Task: estimate the r²SCAN result for a Sn$_{2}$In$_{2}$AuSb(11-20) slab [R-3m] (10.7 Å film).
Answer: WF 4.21 eV

Task: estimate the GGA-PBEsol result for a beta-SnLi(001) slab (10.7 Å film).
Answer: WF 3.86 eV

Q: What does r2SCAN+SOC give for a CsCl-type TlLa(110) slab [Pm-3m] (13.9 Å film)?
A: The WF is 3.13 eV.

Task: estimate the GGA-PBEsol result for a Zn$_{2}$CoSc$_{3}$(110) slab [P4/mmm] (6.8 Å film).
Answer: WF 3.75 eV